rev-vdW-DF2 run on Pt(MeCp)(CH3)3 adsorbed on Si-terminated PtSi(011) (axes b < a < c) precovered with 3.8 N(CH3)2 per nm², supercell area of 1.58 nm² finished: longest Pt-C bond length within the adsorbate = 2.37 Å, longest C-C bond length within the adsorbate = 1.49 Å